Task: estimate the HSE result for a Ga vacancy near the interface of Al₂O₃ on the Ga-terminated surface of GaAs(001) (0.8 Å into the GaAs from interface 1, the upper cation-terminated (001) face of GaAs against Al2O3, at a site bonded to 2 As + 2 O) (remark: one site in one model; one charge is only metastable; this method missed its lab check).
Answer: thermodynamic transition level ε(-2/-3) relative to the valence band maximum of amorphous Al₂O₃ 4.04 eV and conduction band minimum of amorphous Al₂O₃ minus the (-2/-3) charge transition level 1.40 eV

Q: What does HISS give for an O vacancy with added 2 F near the interface of amorphous Al2O3 on amorphous SiO2 (1.7 Å into the amorphous SiO2 from interface 1) (remark: one site in one model; includes a wider rearrangement of the stack; the same calculation in HSE06 missed its lab check)?
A: The thermodynamic transition level ε(+1/0) relative to the valence band maximum of amorphous Al₂O₃ is 1.41 eV.

Q: What does HSE06+D3(BJ) give for near-interface V_O, amorphous Al₂O₃ on 1L MoS₂ (3.7 Å into the amorphous Al2O3 from interface 1, at a site bonded to 3 Al) (remark: one site in one model; one charge is only metastable; includes a wider rearrangement of the stack; the defect moves or rebonds away from this site; not converged with the cell's size; a lower structure may be missing; this method missed its lab check)?
A: The thermodynamic transition level ε(+2/0) relative to the valence band maximum of amorphous Al₂O₃ is 3.86 eV and the conduction band minimum of amorphous Al₂O₃ minus the (+2/0) charge transition level is 1.58 eV.